compound  case  theory  remark  A_iso(¹⁷⁷Hf) [MHz]  axial part (A∥ − A_iso)/2 of the ¹⁷⁷Hf hyperfine tensor [MHz]
monoclinic hafnia  Ti_Hf–F_O center, charge 0, spin 1/2, on the O site with 3 Hf at a mean 2.08 Å, about C1 symmetry, nucleus: Hf with 7 O at 2.05 to 2.26 Å, 3.57 Å from the atom with the most spin  DD-PBE0 on HSE06 geometries  hardly checked against measurements for such a metal; the isotropic part lacks core polarization  3.68  0.19